Relaxed structures from a DFT study of MgCp2 adsorbed on fluorinated rutile TiO2(110), with 5.2 terminal F and 5.2 bridging F per nm²

They can include metastable forms and reference structures, such as a clean host or a free molecule. Learned potentials proposed many of the starting structures, and made any amorphous part.

A slab (C10F12H22MgO72Ti36), relaxed in r2SCAN+rVV10 with the first 54 atoms held:
153
Lattice="10.9719 0 0 3.3121 10.4601 0 0 0 32" pbc="T T F"
H 0.694 0.504 5
H 3.074 2.247 5
H 5.455 3.991 5
H 7.835 5.734 5
H 10.216 7.477 5
H 12.597 9.221 5
H 6.2 1.511 5.433
O 2.484 1.582 5.391
O 4.865 3.325 5.391
H 8.581 3.255 5.433
H 10.962 4.998 5.433
O 7.245 5.068 5.391
H 2.371 6.741 5.433
O 9.626 6.812 5.391
H 4.751 8.485 5.433
O 12.007 8.555 5.391
H 7.132 10.228 5.433
O 3.415 10.299 5.391
O 6.676 0.872 6.001
O 9.057 2.615 6.001
O 11.438 4.358 6.001
O 2.846 6.102 6.001
O 5.227 7.845 6.001
O 7.608 9.588 6.001
Ti 0 0 7.27
Ti 5.486 0 7.27
O 9.032 0.152 7.27
O 4.321 1.591 7.27
Ti 2.381 1.743 7.27
Ti 7.867 1.743 7.27
O 11.413 1.895 7.27
O 6.701 3.335 7.27
Ti 4.761 3.487 7.27
Ti 10.247 3.487 7.27
O 2.821 3.639 7.27
O 9.082 5.078 7.27
Ti 1.656 5.23 7.27
Ti 7.142 5.23 7.27
O 5.202 5.382 7.27
O 11.463 6.821 7.27
Ti 4.037 6.973 7.27
Ti 9.523 6.973 7.27
O 7.583 7.125 7.27
O 2.871 8.565 7.27
Ti 6.417 8.717 7.27
Ti 11.903 8.717 7.27
O 9.963 8.869 7.27
O 5.252 10.308 7.27
O 6.676 0.872 8.538
O 9.057 2.615 8.538
O 11.438 4.358 8.538
O 2.846 6.102 8.538
O 5.227 7.845 8.538
O 7.608 9.588 8.538
O 2.403 1.736 9.304
O 4.777 3.475 9.302
O 7.157 5.217 9.301
O 9.544 6.965 9.305
O 11.922 8.707 9.305
O 3.338 10.456 9.304
O 8.623 0.723 10.538
Ti 6.69 0.864 10.473
O 11.005 2.465 10.538
Ti 3.588 2.606 10.501
Ti 9.071 2.604 10.476
O 7.137 2.747 10.547
O 2.413 4.207 10.54
Ti 11.45 4.348 10.474
Ti 6.021 4.387 10.543
O 9.519 4.489 10.548
O 4.792 5.95 10.538
Ti 2.861 6.093 10.474
O 7.172 7.695 10.538
Ti 5.241 7.835 10.476
Ti 10.732 7.838 10.533
O 3.311 7.978 10.548
O 9.553 9.44 10.541
Ti 7.62 9.578 10.474
O 5.691 9.723 10.548
Ti 1.16 0.827 10.551
O 4.758 1.006 10.55
Ti 8.374 6.109 10.635
O 11.902 6.233 10.551
Ti 13.091 9.564 10.636
O 7.154 5.22 11.84
O 9.535 6.965 11.843
O 11.922 8.714 11.844
O 3.333 10.457 11.845
O 2.403 1.741 11.858
O 4.771 3.475 11.85
O 6.702 0.862 12.519
O 9.072 2.601 12.525
O 11.444 4.344 12.517
O 2.867 6.101 12.518
O 5.243 7.839 12.525
O 7.618 9.571 12.519
Ti 7.909 1.7 13.715
Ti 4.805 3.478 13.739
Ti 10.243 3.498 13.71
Ti 1.695 5.188 13.685
Ti 4.041 6.983 13.712
Ti 6.454 8.671 13.714
Ti 8.812 10.454 13.684
O 9.035 0.174 13.82
O 4.361 1.551 13.804
Ti 2.385 1.716 13.754
O 11.42 1.907 13.83
O 6.725 3.303 13.828
O 2.814 3.664 13.786
O 9.11 5.037 13.812
O 5.202 5.392 13.817
O 11.495 6.791 13.81
O 7.574 7.138 13.815
O 2.915 8.534 13.818
O 9.965 8.88 13.809
O 5.29 10.289 13.841
Ti 9.56 6.966 13.923
Ti 11.916 8.686 13.924
Ti 0.031 0 13.958
Ti 7.145 5.212 13.952
F 6.687 0.856 15.033
F 9.069 2.606 15.043
F 11.45 4.353 15.026
F 2.859 6.091 15.03
F 5.243 7.834 15.042
F 7.633 9.571 15.028
F 2.473 1.836 15.699
F 4.69 3.465 15.678
F 7.156 5.222 15.715
F 9.533 6.951 15.686
F 11.929 8.713 15.688
F 3.325 10.454 15.722
H 4.561 0.592 16.615
H 12.514 5.157 16.93
Mg 3.516 2.784 17.043
H 6.881 1.595 17.492
C 4.77 0.934 17.618
C 2.086 4.598 17.673
H 4.026 5.724 17.805
C 6.019 1.364 18.102
C 3.402 4.921 18.168
H 11.626 3.015 18.253
C 1.617 3.488 18.374
H 2.972 0.232 18.729
C 3.948 0.698 18.746
C 3.721 4.015 19.18
C 2.618 3.127 19.335
C 5.97 1.407 19.529
H 4.638 3.985 19.747
C 4.719 1.003 19.928
H 2.481 2.422 20.139
H 6.778 1.724 20.17
H 4.353 0.937 20.942

A slab (C10F12H22MgO72Ti36), relaxed in r2SCAN+rVV10 with the first 54 atoms held:
153
Lattice="10.9719 0 0 3.3121 10.4601 0 0 0 32" pbc="T T F"
H 0.694 0.504 5
H 3.074 2.247 5
H 5.455 3.991 5
H 7.835 5.734 5
H 10.216 7.477 5
H 12.597 9.221 5
H 6.2 1.511 5.433
O 2.484 1.582 5.391
O 4.865 3.325 5.391
H 8.581 3.255 5.433
H 10.962 4.998 5.433
O 7.245 5.068 5.391
H 2.371 6.741 5.433
O 9.626 6.812 5.391
H 4.751 8.485 5.433
O 12.007 8.555 5.391
H 7.132 10.228 5.433
O 3.415 10.299 5.391
O 6.676 0.872 6.001
O 9.057 2.615 6.001
O 11.438 4.358 6.001
O 2.846 6.102 6.001
O 5.227 7.845 6.001
O 7.608 9.588 6.001
Ti 0 0 7.27
Ti 5.486 0 7.27
O 9.032 0.152 7.27
O 4.321 1.591 7.27
Ti 2.381 1.743 7.27
Ti 7.867 1.743 7.27
O 11.413 1.895 7.27
O 6.701 3.335 7.27
Ti 4.761 3.487 7.27
Ti 10.247 3.487 7.27
O 2.821 3.639 7.27
O 9.082 5.078 7.27
Ti 1.656 5.23 7.27
Ti 7.142 5.23 7.27
O 5.202 5.382 7.27
O 11.463 6.821 7.27
Ti 4.037 6.973 7.27
Ti 9.523 6.973 7.27
O 7.583 7.125 7.27
O 2.871 8.565 7.27
Ti 6.417 8.717 7.27
Ti 11.903 8.717 7.27
O 9.963 8.869 7.27
O 5.252 10.308 7.27
O 6.676 0.872 8.538
O 9.057 2.615 8.538
O 11.438 4.358 8.538
O 2.846 6.102 8.538
O 5.227 7.845 8.538
O 7.608 9.588 8.538
O 2.407 1.737 9.304
O 4.785 3.478 9.304
O 7.159 5.216 9.302
O 9.539 6.959 9.301
O 11.925 8.708 9.305
O 3.332 10.449 9.305
O 8.622 0.723 10.538
Ti 6.689 0.86 10.474
O 11.005 2.466 10.536
Ti 9.072 2.605 10.474
O 2.415 4.208 10.536
Ti 5.971 4.348 10.501
Ti 11.452 4.347 10.475
O 4.795 5.95 10.538
Ti 2.859 6.09 10.474
Ti 8.403 6.129 10.544
O 7.173 7.692 10.535
Ti 5.243 7.834 10.473
O 9.553 9.437 10.536
Ti 7.621 9.578 10.476
Ti 13.115 9.58 10.533
Ti 1.188 0.847 10.636
O 4.76 1.005 10.551
Ti 3.541 2.57 10.551
O 7.139 2.748 10.553
O 9.519 4.49 10.55
O 11.901 6.232 10.551
Ti 10.755 7.854 10.635
O 3.311 7.976 10.553
O 5.692 9.721 10.55
O 2.399 1.742 11.845
O 9.533 6.966 11.841
O 11.915 8.71 11.843
O 3.331 10.458 11.844
O 4.782 3.487 11.857
O 7.15 5.222 11.851
O 6.689 0.848 12.517
O 9.087 2.601 12.518
O 11.461 4.341 12.525
O 2.858 6.082 12.519
O 5.251 7.838 12.519
O 7.624 9.572 12.526
Ti 7.859 1.764 13.685
Ti 10.277 3.462 13.712
Ti 7.166 5.246 13.74
Ti 12.616 5.251 13.713
Ti 4.055 6.961 13.684
Ti 6.409 8.743 13.715
Ti 8.828 10.425 13.71
O 9.035 0.162 13.816
O 4.356 1.564 13.824
O 11.419 1.916 13.824
O 6.745 3.29 13.78
Ti 4.758 3.471 13.753
O 2.836 3.65 13.845
O 9.113 5.045 13.812
O 5.198 5.402 13.81
O 11.494 6.779 13.809
O 7.582 7.127 13.834
O 2.904 8.533 13.804
O 9.954 8.878 13.818
O 5.295 10.274 13.814
Ti 11.929 8.726 13.923
Ti 14.28 10.454 13.924
Ti 2.41 1.746 13.958
Ti 9.526 6.954 13.952
F 6.695 0.857 15.025
F 9.07 2.603 15.03
F 11.452 4.349 15.042
F 2.857 6.103 15.028
F 5.236 7.832 15.033
F 7.623 9.575 15.043
F 2.407 1.72 15.722
F 4.903 3.51 15.697
F 7.127 5.128 15.678
F 9.546 6.951 15.715
F 11.912 8.696 15.686
F 3.343 10.448 15.688
H 4.367 5.886 16.596
H 7.803 1.628 16.933
Mg 6.121 4.215 17.042
H 6.008 7.785 17.52
C 4.736 5.973 17.606
C 7.421 2.307 17.676
H 9.069 3.825 17.84
C 5.517 7.028 18.114
H 5.476 1.406 18.223
C 8.112 3.465 18.188
C 6.212 2.184 18.36
H 3.504 4.46 18.68
C 4.243 5.25 18.718
C 7.329 4.031 19.194
C 6.151 3.24 19.327
C 5.517 6.954 19.541
H 7.563 4.912 19.77
C 4.747 5.88 19.916
H 5.425 3.314 20.12
H 6.053 7.622 20.198
H 4.556 5.541 20.923

A slab (C10F12H22MgO72Ti36), relaxed in r2SCAN+rVV10 with the first 54 atoms held:
153
Lattice="10.9719 0 0 3.3121 10.4601 0 0 0 32" pbc="T T F"
H 0.694 0.504 5
H 3.074 2.247 5
H 5.455 3.991 5
H 7.835 5.734 5
H 10.216 7.477 5
H 12.597 9.221 5
H 6.2 1.511 5.433
O 2.484 1.582 5.391
O 4.865 3.325 5.391
H 8.581 3.255 5.433
H 10.962 4.998 5.433
O 7.245 5.068 5.391
H 2.371 6.741 5.433
O 9.626 6.812 5.391
H 4.751 8.485 5.433
O 12.007 8.555 5.391
H 7.132 10.228 5.433
O 3.415 10.299 5.391
O 6.676 0.872 6.001
O 9.057 2.615 6.001
O 11.438 4.358 6.001
O 2.846 6.102 6.001
O 5.227 7.845 6.001
O 7.608 9.588 6.001
Ti 0 0 7.27
Ti 5.486 0 7.27
O 9.032 0.152 7.27
O 4.321 1.591 7.27
Ti 2.381 1.743 7.27
Ti 7.867 1.743 7.27
O 11.413 1.895 7.27
O 6.701 3.335 7.27
Ti 4.761 3.487 7.27
Ti 10.247 3.487 7.27
O 2.821 3.639 7.27
O 9.082 5.078 7.27
Ti 1.656 5.23 7.27
Ti 7.142 5.23 7.27
O 5.202 5.382 7.27
O 11.463 6.821 7.27
Ti 4.037 6.973 7.27
Ti 9.523 6.973 7.27
O 7.583 7.125 7.27
O 2.871 8.565 7.27
Ti 6.417 8.717 7.27
Ti 11.903 8.717 7.27
O 9.963 8.869 7.27
O 5.252 10.308 7.27
O 6.676 0.872 8.538
O 9.057 2.615 8.538
O 11.438 4.358 8.538
O 2.846 6.102 8.538
O 5.227 7.845 8.538
O 7.608 9.588 8.538
O 2.397 1.731 9.302
O 4.776 3.474 9.301
O 7.164 5.222 9.305
O 9.542 6.963 9.305
O 11.929 8.712 9.304
O 3.334 10.453 9.304
O 8.625 0.722 10.539
Ti 1.211 0.865 10.502
Ti 6.69 0.862 10.476
O 4.757 1.004 10.548
O 11.005 2.464 10.54
Ti 3.643 2.646 10.544
Ti 9.07 2.605 10.474
O 7.139 2.746 10.549
O 2.412 4.207 10.538
Ti 11.453 4.349 10.474
O 4.792 5.952 10.538
Ti 2.86 6.093 10.475
Ti 8.356 6.097 10.532
O 11.903 6.235 10.548
O 7.173 7.697 10.541
Ti 5.24 7.835 10.474
O 3.311 7.98 10.548
O 9.555 9.44 10.538
Ti 13.066 9.546 10.548
Ti 7.622 9.581 10.473
Ti 5.997 4.369 10.636
O 9.522 4.49 10.551
Ti 10.714 7.823 10.638
O 5.69 9.723 10.55
O 4.774 3.477 11.841
O 7.155 5.222 11.844
O 9.542 6.971 11.844
O 11.924 8.713 11.845
O 2.39 1.732 11.851
O 3.335 10.458 11.857
O 6.691 0.858 12.526
O 9.064 2.601 12.518
O 11.458 4.357 12.518
O 2.863 6.095 12.525
O 5.238 7.828 12.518
O 7.634 9.579 12.519
Ti 2.421 1.744 13.74
Ti 7.855 1.765 13.711
Ti 10.282 3.451 13.685
Ti 12.626 5.248 13.711
Ti 4.071 6.933 13.713
Ti 6.423 8.724 13.683
Ti 8.839 10.42 13.716
O 9.04 0.163 13.83
O 4.344 1.56 13.828
O 11.405 1.921 13.787
O 6.73 3.293 13.811
O 2.822 3.647 13.818
O 9.114 5.048 13.81
O 5.193 5.395 13.815
O 11.507 6.791 13.816
O 7.586 7.136 13.811
O 2.909 8.545 13.839
O 9.966 8.891 13.82
O 5.293 10.267 13.804
Ti 3.309 10.441 13.752
Ti 7.176 5.234 13.923
Ti 9.529 6.948 13.924
Ti 4.761 3.471 13.952
Ti 11.934 8.721 13.958
F 6.69 0.863 15.044
F 9.069 2.609 15.026
F 11.452 4.348 15.03
F 2.863 6.09 15.041
F 5.253 7.827 15.027
F 7.619 9.573 15.033
F 0.093 0.087 15.697
F 2.307 1.719 15.68
F 4.778 3.479 15.715
F 7.153 5.203 15.686
F 9.553 6.967 15.688
F 11.916 8.709 15.722
H 5.526 9.331 16.588
H 10.165 3.434 16.932
Mg 1.132 1.034 17.042
C 5.703 9.645 17.605
H 7.818 10.301 17.564
C 10.687 2.856 17.676
H 1.667 3.953 17.86
C 6.937 10.057 18.14
H 9.225 1.283 18.203
C 1.026 3.152 18.199
C 10.191 1.741 18.35
H 3.868 8.92 18.636
C 4.844 9.381 18.697
C 1.315 2.227 19.201
C 11.17 1.35 19.321
C 6.841 10.062 19.564
H 2.221 2.173 19.784
C 5.577 9.653 19.912
H 11.011 0.631 20.108
H 7.629 10.359 20.24
H 5.178 9.562 20.911

A slab (C10F12H22MgO72Ti36), relaxed in r2SCAN+rVV10 with the first 54 atoms held:
153
Lattice="10.9719 0 0 3.3121 10.4601 0 0 0 32" pbc="T T F"
H 0.694 0.504 5
H 3.074 2.247 5
H 5.455 3.991 5
H 7.835 5.734 5
H 10.216 7.477 5
H 12.597 9.221 5
H 6.2 1.511 5.433
O 2.484 1.582 5.391
O 4.865 3.325 5.391
H 8.581 3.255 5.433
H 10.962 4.998 5.433
O 7.245 5.068 5.391
H 2.371 6.741 5.433
O 9.626 6.812 5.391
H 4.751 8.485 5.433
O 12.007 8.555 5.391
H 7.132 10.228 5.433
O 3.415 10.299 5.391
O 6.676 0.872 6.001
O 9.057 2.615 6.001
O 11.438 4.358 6.001
O 2.846 6.102 6.001
O 5.227 7.845 6.001
O 7.608 9.588 6.001
Ti 0 0 7.27
Ti 5.486 0 7.27
O 9.032 0.152 7.27
O 4.321 1.591 7.27
Ti 2.381 1.743 7.27
Ti 7.867 1.743 7.27
O 11.413 1.895 7.27
O 6.701 3.335 7.27
Ti 4.761 3.487 7.27
Ti 10.247 3.487 7.27
O 2.821 3.639 7.27
O 9.082 5.078 7.27
Ti 1.656 5.23 7.27
Ti 7.142 5.23 7.27
O 5.202 5.382 7.27
O 11.463 6.821 7.27
Ti 4.037 6.973 7.27
Ti 9.523 6.973 7.27
O 7.583 7.125 7.27
O 2.871 8.565 7.27
Ti 6.417 8.717 7.27
Ti 11.903 8.717 7.27
O 9.963 8.869 7.27
O 5.252 10.308 7.27
O 6.676 0.872 8.538
O 9.057 2.615 8.538
O 11.438 4.358 8.538
O 2.846 6.102 8.538
O 5.227 7.845 8.538
O 7.608 9.588 8.538
O 2.399 1.732 9.305
O 4.785 3.482 9.303
O 7.166 5.221 9.302
O 9.539 6.963 9.301
O 11.919 8.702 9.302
O 3.333 10.452 9.306
O 8.621 0.721 10.535
Ti 1.218 0.87 10.532
Ti 6.692 0.862 10.473
O 4.761 1.006 10.548
O 11.004 2.467 10.541
Ti 9.071 2.605 10.475
O 2.413 4.21 10.54
Ti 5.926 4.318 10.542
Ti 11.454 4.351 10.474
O 4.795 5.952 10.535
Ti 2.861 6.093 10.477
Ti 8.36 6.099 10.496
O 11.9 6.234 10.548
O 7.176 7.694 10.54
Ti 5.24 7.835 10.475
Ti 10.792 7.88 10.549
O 9.554 9.436 10.538
Ti 7.623 9.58 10.473
Ti 3.575 2.595 10.642
O 7.141 2.75 10.55
O 9.518 4.491 10.552
O 3.309 7.977 10.551
Ti 13.144 9.604 10.636
O 5.691 9.719 10.552
O 2.4 1.74 11.844
O 4.784 3.481 11.843
O 7.154 5.239 11.85
O 11.911 8.712 11.845
O 3.323 10.452 11.846
O 9.539 6.952 11.851
O 6.694 0.859 12.527
O 9.07 2.586 12.518
O 11.464 4.35 12.52
O 2.866 6.091 12.527
O 5.235 7.829 12.522
O 7.629 9.591 12.516
Ti 5.475 0.03 13.707
Ti 7.909 1.695 13.712
Ti 10.248 3.498 13.685
Ti 1.691 5.201 13.715
Ti 7.143 5.202 13.733
Ti 4.036 6.981 13.719
Ti 9.555 6.982 13.74
Ti 6.449 8.685 13.686
O 9.021 0.161 13.819
O 4.364 1.562 13.815
O 11.416 1.906 13.812
O 6.743 3.318 13.84
O 2.826 3.661 13.823
O 9.103 5.018 13.78
O 5.199 5.391 13.821
O 11.5 6.793 13.815
O 7.595 7.163 13.787
O 2.901 8.523 13.826
O 5.282 10.278 13.81
Ti 2.376 1.728 13.925
O 9.952 8.862 13.85
Ti 3.349 10.456 13.925
Ti 4.788 3.492 13.959
Ti 11.912 8.692 13.957
F 6.691 0.86 15.047
F 9.088 2.598 15.033
F 11.444 4.347 15.032
F 2.862 6.091 15.046
F 5.261 7.836 15.038
F 7.605 9.587 15.028
F 2.41 1.741 15.69
F 4.79 3.471 15.724
F 7.179 5.388 15.673
F 9.53 6.772 15.678
F 11.904 8.713 15.724
F 3.313 10.452 15.691
H 9.189 9.234 16.815
Mg 8.391 6.004 17.036
H 6.795 8.017 17.025
H 7.78 2.963 17.11
H 10.363 3.759 17.138
C 8.788 8.759 17.697
C 8.212 3.67 17.8
C 9.585 4.117 17.795
C 7.585 8.025 17.769
C 7.546 4.329 18.822
C 9.743 5.06 18.82
C 9.399 8.782 18.985
H 6.506 4.207 19.087
H 10.661 5.556 19.098
C 7.443 7.615 19.121
H 10.348 9.243 19.209
C 8.491 5.176 19.491
H 6.556 7.175 19.552
C 8.585 8.102 19.858
H 8.344 5.63 20.456
H 8.762 7.933 20.91

A slab (C10F12H22MgO72Ti36), relaxed in r2SCAN+rVV10 with the first 54 atoms held:
153
Lattice="10.9719 0 0 3.3121 10.4601 0 0 0 32" pbc="T T F"
H 0.694 0.504 5
H 3.074 2.247 5
H 5.455 3.991 5
H 7.835 5.734 5
H 10.216 7.477 5
H 12.597 9.221 5
H 6.2 1.511 5.433
O 2.484 1.582 5.391
O 4.865 3.325 5.391
H 8.581 3.255 5.433
H 10.962 4.998 5.433
O 7.245 5.068 5.391
H 2.371 6.741 5.433
O 9.626 6.812 5.391
H 4.751 8.485 5.433
O 12.007 8.555 5.391
H 7.132 10.228 5.433
O 3.415 10.299 5.391
O 6.676 0.872 6.001
O 9.057 2.615 6.001
O 11.438 4.358 6.001
O 2.846 6.102 6.001
O 5.227 7.845 6.001
O 7.608 9.588 6.001
Ti 0 0 7.27
Ti 5.486 0 7.27
O 9.032 0.152 7.27
O 4.321 1.591 7.27
Ti 2.381 1.743 7.27
Ti 7.867 1.743 7.27
O 11.413 1.895 7.27
O 6.701 3.335 7.27
Ti 4.761 3.487 7.27
Ti 10.247 3.487 7.27
O 2.821 3.639 7.27
O 9.082 5.078 7.27
Ti 1.656 5.23 7.27
Ti 7.142 5.23 7.27
O 5.202 5.382 7.27
O 11.463 6.821 7.27
Ti 4.037 6.973 7.27
Ti 9.523 6.973 7.27
O 7.583 7.125 7.27
O 2.871 8.565 7.27
Ti 6.417 8.717 7.27
Ti 11.903 8.717 7.27
O 9.963 8.869 7.27
O 5.252 10.308 7.27
O 6.676 0.872 8.538
O 9.057 2.615 8.538
O 11.438 4.358 8.538
O 2.846 6.102 8.538
O 5.227 7.845 8.538
O 7.608 9.588 8.538
O 2.405 1.734 9.288
O 4.784 3.477 9.288
O 7.165 5.221 9.289
O 9.546 6.964 9.288
O 11.926 8.707 9.288
O 3.335 10.45 9.289
O 8.621 0.722 10.533
Ti 6.683 0.856 10.486
O 4.761 0.999 10.547
O 11 2.465 10.533
Ti 9.063 2.599 10.487
O 7.141 2.742 10.548
O 2.408 4.208 10.533
Ti 11.443 4.341 10.485
O 9.521 4.485 10.548
O 4.79 5.952 10.532
Ti 2.851 6.086 10.484
O 11.901 6.228 10.547
O 7.171 7.696 10.532
Ti 5.233 7.829 10.482
O 3.311 7.971 10.546
O 9.553 9.44 10.533
Ti 7.614 9.573 10.484
O 5.692 9.715 10.546
Ti 1.162 0.826 10.575
Ti 3.542 2.571 10.571
Ti 5.924 4.316 10.572
Ti 8.303 6.058 10.577
Ti 10.685 7.801 10.569
Ti 13.067 9.545 10.575
O 2.396 1.735 11.83
O 4.778 3.479 11.83
O 7.157 5.223 11.832
O 9.539 6.965 11.83
O 11.92 8.71 11.83
O 3.33 10.45 11.831
O 6.702 0.856 12.524
O 9.078 2.596 12.527
O 11.454 4.335 12.523
O 2.864 6.08 12.518
O 5.248 7.827 12.518
O 7.632 9.572 12.518
Ti 7.932 1.666 13.713
Ti 10.309 3.407 13.714
Ti 1.715 5.149 13.704
Ti 4.098 6.896 13.695
Ti 6.48 8.643 13.694
Ti 8.866 10.384 13.706
O 9.038 0.164 13.796
O 4.361 1.551 13.8
O 11.411 1.902 13.797
O 6.742 3.297 13.811
O 2.819 3.647 13.785
O 9.116 5.036 13.811
O 5.2 5.394 13.782
O 11.5 6.779 13.8
O 7.583 7.14 13.783
O 2.91 8.52 13.798
O 9.967 8.882 13.785
O 5.293 10.265 13.798
Ti 2.435 1.678 13.893
Ti 4.817 3.418 13.89
Ti 7.193 5.167 13.901
Ti 9.577 6.904 13.891
Ti 11.956 8.648 13.891
Ti 3.368 10.389 13.902
F 6.695 0.855 15.025
F 9.076 2.599 15.03
F 11.458 4.343 15.025
F 2.865 6.083 15.014
F 5.247 7.828 15.023
F 7.628 9.574 15.015
F 2.389 1.74 15.66
F 4.754 3.512 15.655
F 7.119 5.274 15.665
F 9.515 6.995 15.656
F 11.915 8.719 15.657
F 3.339 10.436 15.669
H 2.693 7.657 17.02
H 7.657 7.913 16.98
H 6.072 10.115 17.012
H 4.25 5.437 17.06
C 7.236 8.399 17.847
C 3.932 6.023 17.909
C 3.12 7.179 17.888
C 6.413 9.546 17.864
Mg 5.188 7.784 18.731
C 2.923 7.598 19.235
C 7.458 7.996 19.201
C 6.126 9.857 19.226
C 4.242 5.728 19.274
H 8.065 7.159 19.513
H 13.299 8.443 19.549
H 2.222 0.234 19.567
H 4.834 4.891 19.614
C 6.771 8.895 20.046
C 3.62 6.7 20.086
H 6.749 8.863 21.125
H 3.658 6.748 21.165

A slab (C10F12H22MgO72Ti36), relaxed in r2SCAN+rVV10 with the first 54 atoms held:
153
Lattice="10.9719 0 0 3.3121 10.4601 0 0 0 32" pbc="T T F"
H 0.694 0.504 5
H 3.074 2.247 5
H 5.455 3.991 5
H 7.835 5.734 5
H 10.216 7.477 5
H 12.597 9.221 5
H 6.2 1.511 5.433
O 2.484 1.582 5.391
O 4.865 3.325 5.391
H 8.581 3.255 5.433
H 10.962 4.998 5.433
O 7.245 5.068 5.391
H 2.371 6.741 5.433
O 9.626 6.812 5.391
H 4.751 8.485 5.433
O 12.007 8.555 5.391
H 7.132 10.228 5.433
O 3.415 10.299 5.391
O 6.676 0.872 6.001
O 9.057 2.615 6.001
O 11.438 4.358 6.001
O 2.846 6.102 6.001
O 5.227 7.845 6.001
O 7.608 9.588 6.001
Ti 0 0 7.27
Ti 5.486 0 7.27
O 9.032 0.152 7.27
O 4.321 1.591 7.27
Ti 2.381 1.743 7.27
Ti 7.867 1.743 7.27
O 11.413 1.895 7.27
O 6.701 3.335 7.27
Ti 4.761 3.487 7.27
Ti 10.247 3.487 7.27
O 2.821 3.639 7.27
O 9.082 5.078 7.27
Ti 1.656 5.23 7.27
Ti 7.142 5.23 7.27
O 5.202 5.382 7.27
O 11.463 6.821 7.27
Ti 4.037 6.973 7.27
Ti 9.523 6.973 7.27
O 7.583 7.125 7.27
O 2.871 8.565 7.27
Ti 6.417 8.717 7.27
Ti 11.903 8.717 7.27
O 9.963 8.869 7.27
O 5.252 10.308 7.27
O 6.676 0.872 8.538
O 9.057 2.615 8.538
O 11.438 4.358 8.538
O 2.846 6.102 8.538
O 5.227 7.845 8.538
O 7.608 9.588 8.538
O 2.397 1.728 9.307
O 4.778 3.472 9.309
O 7.17 5.224 9.306
O 9.542 6.962 9.322
O 11.924 8.705 9.311
O 3.337 10.452 9.314
O 8.628 0.721 10.541
Ti 1.17 0.832 10.539
Ti 6.686 0.869 10.482
O 4.757 1.012 10.55
O 11.008 2.46 10.541
Ti 3.582 2.599 10.477
Ti 9.076 2.597 10.48
O 7.135 2.75 10.549
O 2.417 4.2 10.534
Ti 6.041 4.401 10.524
Ti 11.446 4.354 10.478
O 4.794 5.945 10.528
Ti 2.867 6.081 10.476
O 7.176 7.694 10.545
Ti 5.236 7.839 10.473
O 9.557 9.439 10.54
Ti 7.629 9.572 10.477
O 9.52 4.491 10.56
Ti 8.385 6.117 10.626
O 11.902 6.234 10.556
Ti 10.717 7.825 10.601
O 3.31 7.978 10.554
Ti 13.053 9.534 10.568
O 5.689 9.724 10.554
O 4.766 3.487 11.848
O 7.141 5.219 11.846
O 11.923 8.717 11.847
O 2.404 1.739 11.857
O 9.54 6.972 11.858
O 3.339 10.457 11.858
O 6.7 0.857 12.53
O 9.068 2.604 12.527
O 11.464 4.343 12.526
O 2.87 6.078 12.525
O 5.247 7.812 12.518
O 7.637 9.584 12.521
Ti 7.874 1.747 13.726
Ti 4.778 3.483 13.659
Ti 10.263 3.472 13.717
Ti 12.626 5.238 13.714
Ti 4.042 6.975 13.712
Ti 6.438 8.709 13.685
Ti 8.829 10.444 13.731
O 9.048 0.171 13.844
O 4.366 1.574 13.838
Ti 2.413 1.75 13.755
O 11.414 1.91 13.813
O 6.719 3.292 13.833
O 9.116 5.042 13.825
O 11.499 6.784 13.825
O 7.581 7.135 13.829
O 2.915 8.535 13.813
O 9.965 8.886 13.841
O 5.298 10.262 13.826
Ti 14.282 10.458 13.775
O 2.837 3.649 13.869
Ti 7.161 5.225 13.938
O 5.182 5.373 13.877
Ti 9.532 6.958 13.973
Ti 11.916 8.71 13.961
F 5.244 7.837 15.041
F 7.611 9.583 15.043
F 6.698 0.86 15.056
F 9.075 2.61 15.051
F 11.461 4.343 15.051
F 2.853 6.109 15.051
F 2.36 1.633 15.706
F 7.158 5.204 15.716
F 9.539 6.96 15.733
F 11.952 8.695 15.722
F 3.443 10.456 15.706
F 4.808 3.363 15.857
H 4.802 5.285 16.504
Mg 1.691 0.211 16.787
H 2.32 4.322 16.947
C 4.605 4.301 16.943
H 6.804 8.289 17.34
C 3.227 4.22 17.523
C 6.214 9.024 17.868
H 6.606 3.995 17.974
H 4.217 8.04 18.044
C 5.534 4.035 18.084
H 4.359 0.223 18.195
C 4.856 8.886 18.253
C 6.676 10.284 18.329
C 3.364 4.123 18.851
C 4.474 10.061 18.948
C 2.289 0.466 18.995
C 4.795 4.004 19.2
H 3.501 10.257 19.374
H 2.326 1.436 19.467
H 2.561 4.142 19.576
H 5.169 3.922 20.211
